* Cl substitution for Sc at the coincidence-lattice interface between Al3Sc(111) and O-terminated α-quartz SiO2(0001), most stable site, solute coverage 1 atom per 0.87 nm², 3:4 coincidence cell, 30° rotation, SiO2 strained 1.7% and 1.7%: DFT (r2SCAN) (remark: an idealized interface, with no sites tried inside the SiO2; the partner has distorted; a lower structure may exist) shortest Cl–Sc interatomic distance involving the solute 2.43 Å, shortest Cl–Al interatomic distance involving the solute 2.45 Å, shortest Cl–O interatomic distance involving the solute 2.84 Å, shortest Cl–Si interatomic distance involving the solute 3.05 Å, Voronoi cell volume of the Cl solute 19.9 Å^3